First-principles data

Formula; Symmetry; System; Functional; Remark; E_surf [J/m2]; experiment
ordered TlIn1.5Ga1.5Te7; I-4, No. 82; (110) slab; r2SCAN; -; 0.2; -
Ni2O3; R-3c; (01-12) surface; r2SCAN; -; 1.1; -
Cd5Si2As6; P2_12_12_1, No. 19; (012) slab; r²SCAN+rVV10; perhaps lowered by a distortion; 0.5; -
Cs7Ag4; P-3m1, No. 164; (01-14) slab; r2SCAN; -; 0.1; -
NiAs-type MgTe; P63/mmc; (11-20) surface; r²SCAN+rVV10; -; 0.6; -
ScZr4N4; I4/m, No. 87; (100) slab; r2SCAN; -; 2.0; -
MgMnTi2O6; R3; (10-17) surface; r²SCAN+U; -; 1.1; -
ordered MgHf0.5Zr1.5N3; P3m1, No. 156; (01-14) slab; r2SCAN; -; 1.8; -
Fe3Ni2Cu3; P4/mmm, No. 123; (103) slab; r2SCAN; -; 2.1; -
Cd2Nb2O7; Fd-3m, No. 227; (111) slab; r2SCAN; may be polar; 1.8; -
omega-Zr; -; (30-31) slab; r²SCAN+D4; -; 2.0; Zr (α (hcp), P63/mmc): mean surface energy 1.9 J/m²
Hf3C2N; C2/m, No. 12; (10-1) slab; r2SCAN; -; 1.8; -
Ba2GaPSe2; Pnma, No. 62; (100) slab; r2SCAN; -; 0.5; -
Ti2GaN MAX phase; -; (10-11) slab; r2SCAN; -; 2.0; -
TbAl2Ge2; P-3m1, No. 164; (01-13) slab; r2SCAN; -; 0.8; -
RbCuS4; C2/c, No. 15; (010) slab; r2SCAN; -; 0.1; -
InPb3Bi; Cm, No. 8; (31-1) slab; r²SCAN+rVV10; -; 0.4; -
ScMgAl2; P4/mmm, No. 123; (100) slab; r²SCAN+rVV10; -; 1.4; -
Hf2IrAl3; P6_3/mmc, No. 194; (10-10) slab; PBEsol; -; 1.8; -
Pd2Be17; P-6m2, No. 187; (20-21) slab; r2SCAN; -; 1.8; -
LuY2Au6; I4/mmm, No. 139; (112) slab; r2SCAN; perhaps lowered by a distortion; 1.1; -
CaDy2Ta2WN6; C222_1, No. 20; (001) slab; r2SCAN; -; 2.4; -
GeTe2; I4_1/acd, No. 142; (102) slab; r2SCAN; -; 0.2; -
La6TiRu2N9; Immm, No. 71; (001) slab; r2SCAN; -; 1.0; -